First-principles data

According to LDA, a (110) slab of Heusler MnFe2Si (d_slab = 7.7 Å) has a γ_surf of 2.84 J m-2.
At the PBE level, indium [R-3m, rhombohedral] shows a density of states N(E) averaged over approximately EF ± 0.4 eV of 0.465 states/eV per atom.
According to PET-MAD-S 1.6 (machine-learned potential), a (110) slab of YAlSi [Cmcm, orthorhombic] (d_slab = 7.4 Å) has a γ_surf of 1.57 J m-2.
According to PBEsol, a (010) slab of Al2B2As3Sb [Cm, monoclinic] (d_slab = 5.6 Å) has a work function Φ of 5.12 eV.
At the MS2 level, a substitutional Bi impurity at the Sr site (Bi_Sr) in KSrCO3F [Amm2, orthorhombic] (+2% (11-20) epitaxial strain, dopant fraction 1/4) shows a total spin magnetic moment of the cell of 1 μB and a largest atomic spin magnetic moment of 0.544 μB.
According to PBE, a (110) slab of rock-salt titanium monocarbide (d_slab = 15.3 Å) has a work function Φ of 3.93 eV. Experiment gives the (110) surface of TiC (Fm-3m) a work function of 3.7 eV ((110) face).
At the PBEsol level, a substitutional B impurity at the Si site (B_Si) in ordered Ge0.5Si0.5O2 [Cmmm, orthorhombic] (site fraction 1/4) shows an a-axis length of 6.108 Å, a b of 6.206 Å, a c-axis lattice parameter of 2.775 Å, a doped-site bond distance d_avg, averaged over the 6 nearest neighbours of 1.973 Å and a change in cell volume per atom of 1.671 %.
At the LDA level, a (110) slab of cubic boron arsenide (d_slab = 15.2 Å) (remark: doubtful: it includes the strain energy of another functional's geometry) shows a γ_surf of 1.82 J m-2.
According to HSE06@PBE, a (10-10) slab of potassium aluminum molybdate [P-3m1, trigonal] (d_slab = 4.9 Å) has an E_vac − E_VBM of 7.44 eV.
According to PBE, NiFe [P4/nmm] has a density of states N(E) averaged over approximately EF ± 0.2 eV of 0.888 states/eV per atom, an average electron speed at the Fermi level of 3.093 10⁵ m/s, a DOS spin polarization near EF of -43.77 % and a largest atomic spin magnetic moment of 2.528 μB. As measured, Fe0.5Ni0.5 (alloy, Fm-3m) has an ordered moment of 2.54 μB (single crystal, for Fe, 300 K, disordered, neutron scattering).
At the PBEsol level, ordered AlP0.5As0.5 [P3m1, trigonal] shows an average volume per atom of 21.7 Å3/atom.
At the PBEsol level, a (110) slab of Fe2PtPd [Pmmm, orthorhombic] (d_slab = 6.5 Å) shows a γ_surf of 2.04 J m-2.